Calculated properties

| Formula | Case | Functional | Remark | Result |
|---|---|---|---|---|
| α-cristobalite SiO2(101) with 4.9 Q3 silanols (single Si-OH) per nm² | reaction O-ZrCl3* + H2O + H2O → O-ZrCl2(OH)* + HCl + H2O (co-reactant's ligand exchange; following O-H* + ZrCl4 → O-ZrCl3* + HCl; the grafted Zr is bonded to one O and one OH of the surface), 1.63 nm² surface cell | rev-vdW-DF2//r2SCAN+rVV10 | r2SCAN+rVV10 missed its lab check on barriers | transition-state energy relative to the adsorbed state 1.21 eV; ETS − E(separated reactants) -0.49 eV; reverse activation energy from the adsorbed products 0.20 eV; Ea,overall incl. desorption (largest energy increase from any state to a later one) 1.94 eV |
| H-Si(110) surface with each top Si atom singly terminated | etch step (*Si)(*SiH)2SiH + HF(g) + H2O(g) → (*Si)(*SiH)SiHF + *SiH2 + H2O(g) (HF breaking the Si-Si chain bond, with H2O as the proton's relay), 1.25 nm² surface cell | RPBE//r2SCAN+rVV10 | r2SCAN+rVV10 missed its lab check on barriers; a lower path may exist | intrinsic activation barrier (referenced to the adsorbed reactants) 2.19 eV; energy of the transition state with respect to the infinitely separated reactants 1.94 eV; reverse activation energy relative to the adsorbed products 1.65 eV |